Computed values

compound; method; band offset VBM(GaAs) − VBM(Na2PtO2) [eV]; band offset CBM(GaAs) − CBM(Na2PtO2) [eV]
cubic GaAs (110)/orthorhombic Na2PtO2 (001); r2SCAN+rVV10 with HSE06 band edges; -0.372; -2.25